Cu2ZnGeSe2S2 in C2 by HSE03 -> volume 20.5 A^3/atom
ordered Ba<sub>0.5</sub>Sr<sub>0.5</sub>ZrO<sub>3</sub> in Imm2 by HISS -> volume 14.2 A^3/atom
NaLaIn2Cl6 in R3 by GGA-PBEsol -> volume 30.8 A^3/atom
CsYS<sub>2</sub>O<sub>8</sub> in P-3m1 by SevenNet-0 (machine-learned potential) -> volume 19.2 A^3/atom
Hf<sub>2</sub>ZnGa<sub>5</sub> in Cmmm by r²SCAN -> volume 16.8 A^3/atom
LaGe2 in R-3m by r²SCAN -> volume 25.3 A^3/atom
BaCaIrAgN in Imma, +0.5% biaxial strain in the (001) plane by HISS+SOC -> volume 22.7 A^3/atom
ZrSnO<sub>4</sub> in Cmmm, at 4 GPa by HSE -> volume 12.2 A^3/atom
NaCuC<sub>2</sub> in P4/mmm, -0.5% uniaxial strain along [100] by rev-vdW-DF2 -> volume 17.0 A^3/atom
Sc2N in R-3m by mBEEF -> volume 16.0 A^3/atom
Sr<sub>2</sub>AuO<sub>2</sub>Br in R-3m by BLYP -> volume 24.8 A^3/atom
Cu2FeBr4 in I-42m by r2SCAN+rVV10 -> volume 24.7 A^3/atom